Computed values

With r2SCAN+rVV10, we obtain for orthorhombic Ge₂MoO₇ (I2₁2₁2₁, #24) a density of 3.99 g/cm³, an energy above competing phases of 139 meV/atom and a cohesive energy of 5.25 eV/atom.

With DFT (r2SCAN), we obtain for LiPbNdIrO6 (Pc) a density of 8.74 g/cm³ and an energy above competing phases of 29 meV/atom.

With DFT (r2SCAN), we obtain for VWSi2 (Pmn21) a density of 8.95 g/cm³, an energy above competing phases of 55 meV/atom, a cohesive energy of 5.87 eV/atom and a states at Fermi level of 0.29 per eV per atom.

Calculations on orthorhombic TaRh₃Ge₃ (Pnma, #62) with DFT (r2SCAN) yield a density of 10.79 g/cm³, an energy above competing phases of 202 meV/atom, a cohesive energy of 5.51 eV/atom and a states at Fermi level of 0.65 per eV per atom.

With r2SCAN+rVV10, we obtain for orthorhombic Mg₄Si₂O₇F₂ (Imm2, #44) a density of 2.20 g/cm³ and a cohesive energy of 5.74 eV/atom.

Calculations on orthorhombic YMoO₃ (Pnma, #62) with DFT (r2SCAN) yield a density of 6.37 g/cm³, an energy above competing phases of 148 meV/atom and a cohesive energy of 6.46 eV/atom.

With DFT (r2SCAN), we obtain for hexagonal Ba₃RhAs₃ (P6₃/mmc, #194) a density of 4.96 g/cm³, an energy above competing phases of 352 meV/atom, a cohesive energy of 3.74 eV/atom and a states at Fermi level of 0.89 per eV per atom.

With DFT (r2SCAN), we obtain for cubic triiron silicide (Pm-3n, #223) a density of 6.99 g/cm³, an energy above competing phases of -28 meV/atom, a cohesive energy of 4.88 eV/atom and a states at Fermi level of 0.39 per eV per atom. As measured, Fe3Si (Fm-3m) has a density of 7.181 g/cm³ (X-ray).